Computed values

According to PBEsol+D3(BJ), AsPSr$_2$Zn (P2$_1$/m) has a m$_e$* of 0.11 m0.
At the PBEsol level, Ca3PClI2 (P4/mmm) shows a m$_e$* of 0.34 m0.
According to r²SCAN, spinel MgSc$_2$Se$_4$ (Fd$\bar{3}$m) has a m$_e$* of 0.50 m0.
According to HSE06, AlGa₃InP₅ (Cm) (remark: doubtful) has a m$_e$* of 0.36 m0.
At the PBEsol level, the beryllium copper chloride BeCu$_2$Cl$_4$ (I$\bar{4}$2m) shows a m$_e$* of 0.35 m0.
At the r2SCAN-L level, Ga$_2$InSSeTe (Cm) shows a m$_e$* of 0.27 m0.
According to LDA, Li2ZnGeO4 (Pmn21) has a m$_e$* of 0.38 m0.
According to LDA, Ga$_2$PoSe$_4$ (I4/m) has a m$_e$* of 0.23 m0.
At the r²SCAN level, Mg4CdHgZn2Se8 (Pm) shows a m$_e$* of 0.15 m0.
At the LDA level, AsO$_8$VY$_2$ (I$\bar{4}$m2) shows a m$_e$* of 1.98 m0.
At the LDA level, the magnesium iodide MgI$_2$ (R$\bar{3}$m) shows a m$_e$* of 0.61 m0.
According to TPSS, Cd5S3Te2 (Imm2) has a m$_e$* of 0.09 m0.
At the PBEsol level, Mg₂GaAlIn₂O₈ (Cm, monoclinic) shows a m$_e$* of 0.25 m0.
At the optPBE-vdW level, the nickel oxide NiO$_2$ (P6$_3$mc) shows a m$_e$* of 0.83 m0.
According to PBEsol, the barium hafnium oxide Ba$_2$Hf$_3$O$_8$ (C2/m) has a m$_e$* of 0.71 m0.
At the r2SCAN+rVV10 level, WMo2Se3Te3 (Cm) (remark: doubtful) shows a m$_e$* of 0.52 m0.